With rev-vdW-DF2, we obtain for freestanding 1T-SnSe₂ monolayer with one Se vacancy (remark: a carrier spreads over the cell; such values missed their lab check) a (+2/+1) level relative to the valence band maximum of -0.17 eV, a (+2/+1) level's depth below the conduction band minimum of 0.89 eV, an absolute (+2/+1) transition level (vacuum level = 0) of -6.35 eV, a (+1/0) level relative to the valence band maximum of 0.38 eV, a (+1/0) level's depth below the conduction band minimum of 0.34 eV and an absolute (+1/0) transition level (vacuum level = 0) of -5.80 eV.
With r2SCAN with HSE06 band edges + a polaron self-interaction correction, we obtain for Hf on Al's site in GaAl7N8 (Cm) (an ordered alloy, on the 4b site with 4 N neighbours at a mean 1.89 Å) (remark: spin-orbit coupling matters here, and is left out; less sure for a partly filled d or f shell; the host's gap may be too narrow; this method missed its lab check) a (+1/0) level relative to the valence band maximum of 4.51 eV and a (+1/0) level's depth below the conduction band minimum of 0.72 eV.
With hybrid DFT (HSE06), we obtain for vacancy–substitutional complex V_Se–Mn_Mo in a freestanding 2H-MoSe₂ sheet (remark: the defect holds the carrier little better than the perfect sheet does; such values missed their lab check) a (-1/-2) level relative to the valence band maximum of 2.15 eV, a (-1/-2) level's depth below the conduction band minimum of -0.18 eV and an absolute (-1/-2) transition level (vacuum level = 0) of -3.57 eV.
With DFT (r2SCAN), we obtain for a Tc-for-Si substitution (Tc(Si)) in α-quartz silicon(IV) oxide (P3₂21, #154) (minimum-energy configuration at every charge state) (remark: the spin is unsure; not checked against measurements) a (0/-1) level relative to the valence band maximum of 4.22 eV, a pressure coefficient of ε(0/-1) − E_V of 117 meV/GPa and a pressure coefficient of the depth of the (0/-1) charge transition level below the conduction band edge of -24 meV/GPa.
With DFT (r2SCAN), we obtain for the C-F pair (C(O)–F(O)) in ferroelectric orthorhombic hafnium(IV) oxide (minimum-energy configuration at every charge state) (remark: not checked against measurements) a (-1/-3) level relative to the valence band maximum of 4.91 eV, a pressure coefficient of ε(-1/-3) − E_V of 17 meV/GPa and a pressure coefficient of the depth of the (-1/-3) charge transition level below the conduction band edge of -6 meV/GPa.
Calculations on Br on Se's site in As2Se3 (C2/m) (on the 4i site with 3 As neighbours at a mean 2.62 Å) with hybrid DFT (HSE06) (remark: this method missed its lab check) yield a (+1/-1) level relative to the valence band maximum of 0.85 eV and a (+1/-1) level's depth below the conduction band minimum of 0.17 eV.
Calculations on a Si interstitial defect (Siᵢ) in hexagonal lanthanum sesquioxide with r2SCAN with HSE06 band edges (remark: r2SCAN misplaces the host's 4f levels; a lower state may be missing; an unsure finite-size correction; the host's gap may be too narrow) yield a (+4/+2) level relative to the valence band maximum of 3.35 eV and a (+4/+2) level's depth below the conduction band minimum of 1.94 eV.
With r2SCAN with HSE06 band edges + a hydrogenic model with r2SCAN's band mass, we obtain for Ti on Cu's site in Cu2O (Pn-3m) (remark: spin-orbit coupling matters here, and is left out; less sure for a partly filled d or f shell; this method missed its lab check) a (+1/0) level relative to the valence band maximum of 1.88 eV and a (+1/0) level's depth below the conduction band minimum of 0.15 eV.
With r2SCAN with HSE06 band edges, we obtain for Ca on C's site in 4H-SiC (P63mc) (on the 2b site with 4 Si neighbours at a mean 1.88 Å) (remark: a charge may not be stable; the host's gap may be too narrow) a (-1/-2) level relative to the valence band maximum of 3.12 eV and a (-1/-2) level's depth below the conduction band minimum of 0.01 eV.
With hybrid DFT (HSE06), we obtain for Li on Zn's site in InGaZnO4 (P2/m) (with its cations ordered, net spin 1 μB at charge 0 and 0 μB at charge -1) a (0/-1) level relative to the valence band maximum of 0.62 eV and a (0/-1) level's depth below the conduction band minimum of 2.40 eV.
Calculations on a single W-for-Se substitution in a freestanding 2H-WSe₂ monolayer strained in plane to ε_xx = ε_yy = +2% with hybrid DFT (HSE06) (remark: such values missed their lab check) yield a (0/-1) level relative to the valence band maximum of 1.45 eV, a (0/-1) level's depth below the conduction band minimum of 0.34 eV and an absolute (0/-1) transition level (vacuum level = 0) of -4.11 eV.
With r2SCAN with HSE06 band edges, we obtain for an As-for-O substitution (As(O)) in magnesium monoxide (remark: an unsure finite-size correction; the host's gap may be too narrow; this method missed its lab check) a (+5/+4) level relative to the valence band maximum of 0.75 eV, a (+5/+4) level's depth below the conduction band minimum of 5.79 eV, a (+4/+3) level relative to the valence band maximum of 1.04 eV and a (+4/+3) level's depth below the conduction band minimum of 5.50 eV.